DFT results

formula, symmetry, system, functional, remark, result
Sc-Zr-Ir compound ScZrIr2, "C2/m, no. 12", -, DFT (r2SCAN), -, density of states within about 0.4 eV of the Fermi energy 0.539 states/eV per atom; frequency of the highest optical mode at Γ in the computed cell 274.9 cm^-1
ScInN2, P-4m2, -, hybrid DFT (HSE06), -, calculated Eg (direct) 2.924 eV
HfTaZn2, P4/mmm, -, DFT (LDA), -, calculated energy gap 0.00 eV
Li-Hf-Ir-Sn compound LiHfIrSn, "F-43m, no. 216", -, DFT (LDA), -, formation energy per atom -0.82 eV/atom
YSi2 (yttrium silicide), "P6/mmm, no. 191", [0001] axis strained uniaxially by +0.8%, SOGGA, -, lowest ω_opt(Γ) (< 0 if imaginary) 143.0 cm^-1
BaLaHf2O5 (barium lanthanum hafnium oxide), "P4/mmm, no. 123", -, DFT (r2SCAN), -, formation energy per atom -3.30 eV/atom
As4 Be1 Cd1 Si2, "I-4, no. 82", "-2.25% uniaxial deformation along [001], cell otherwise fixed", DFT-PBEsol, -, lowest ω_opt(Γ) (< 0 if imaginary) 67.63 cm^-1
CH3Cl, Cmc21, at 1.5 GPa, optB88-vdW, -, V/N 10.3 Å3/atom
TaTiPd4Zn2, Cmmm, -, hybrid DFT (HSE06), -, net magnetization 0.17 Bohr magnetons per atom
cubic antiperovskite Sr3SnO, -, (001)-plane biaxial strain: -1.2%, r2SCAN+SOC, -, calculated energy gap 0.00 eV
Heusler ScCu2Al, -, -, optB88-vdW, -, V/N 15.0 Å3/atom
MgPb3Ga4O10 (magnesium lead gallium oxide), "P1, no. 1", -, DFT (r2SCAN), without LO-TO splitting, ω_max(Γ) 722 cm^-1